Simulation summary

an adlayer of NH2 on Ni/Si-terminated NiSi(010) (axes b < a < c), 1.16 nm² cell by RPBE//rev-vdW-DF2 (remark: not checked against measurements) → integral formation energy per adsorbate at 0.9 nm⁻², NH3(g)/H2(g) references -0.49 eV, integral formation energy per adsorbate at 3.5 nm⁻², NH3(g)/H2(g) references -0.49 eV, integral formation energy per adsorbate at 5.2 nm⁻², NH3(g)/H2(g) references -0.44 eV, integral formation energy per adsorbate at 6.9 nm⁻², NH3(g)/H2(g) references -0.36 eV, integral formation energy per adsorbate at 7.8 nm⁻², NH3(g)/H2(g) references -0.24 eV
threefold-coordinated Si atom with one dangling bond and three Si neighbours, near the interface between SiO2 and Si(001) (model no. 3), 0.8 Å into the Si from interface 2, total charge 0, reaction: Si• + H2 → Si-H + H by HISS + transition-state theory with a kT/h prefactor (remark: one path at one site in one model; the same calculation in HSE06 missed its lab check) → base-10 logarithm of the zero-point-corrected forward rate in s⁻¹ at 125 °C 0.9, base-10 logarithm of the zero-point-corrected forward rate in s⁻¹ at 400 °C 6.1